Compound, Space group, System, Functional, Result
Cs₂FI, R3̄m, at 1.5 GPa, DFT-PBE, unit-cell parameter a 4.633 angstrom; c-axis lattice parameter 24.54 angstrom; mass density 4.497 g/cm³; average nearest-neighbour interatomic distance 3.238 angstrom; min. Cs–1NN distance 3.085 angstrom; distance from Cs to its farthest first-shell neighbor 3.085 angstrom
Sn₂Cu, Fm3̄m, -, PET-OMat-S (machine-learned potential), longitudinal wave velocity of the polycrystalline aggregate 3.465 km s⁻¹; polycrystalline transverse sound velocity 1.497 km s⁻¹; Debye temperature from elastic constants 177.4 K